Simulation summary

Task: estimate the PBEsol result for TiN: the TiN(001) surface with 1 N and 4 O added, structure 0e962f.
Answer: energy relative to the initial configuration -7.14 eV

Task: estimate the PBEsol result for Si: silicon with 1 As added and 3 Si removed, in charge state −2, structure 33fcff.
Answer: energy relative to the initial configuration -0.80 eV